Simulation summary

- cubic MgZnGa4O8 (F-43m, #216), ε_biax = +2.4% in the (110) plane: LDA directionally averaged hole effective mass (harmonic mean) 1.899 m0
- layered LiCoO2 (R-3m, #166), ε_biax = -1.5% in the (11-20) plane: PBE (remark: doubtful) directionally averaged hole effective mass (harmonic mean) 4.078 m0
- rhombohedral MgCd3Zn3Se7 (R3m, #160), (0001) plane strained biaxially by +4.5%, remaining dimensions unchanged: LDA directionally averaged hole effective mass (harmonic mean) 0.220 m0, strain energy 39.59 meV per atom, mean in-plane stress (negative in compression) 5.119 GPa
- trigonal ZrSi2C3 (P3m1, #156): PBE (remark: doubtful) directionally averaged hole effective mass (harmonic mean) 0.905 m0
- rhombohedral CaCN2 (R-3m, #166): PBEsol directionally averaged hole effective mass (harmonic mean) 0.835 m0
- tetragonal LaOF: PBEsol directionally averaged hole effective mass (harmonic mean) 2.410 m0
- orthorhombic SBr (Aea2, #41): r2SCAN+D3(BJ) (remark: doubtful) directionally averaged hole effective mass (harmonic mean) 1.168 m0
- rock-salt AgCl (Fm-3m), -0.5% biaxial strain in the (001) plane: TASK directionally averaged hole effective mass (harmonic mean) 0.640 m0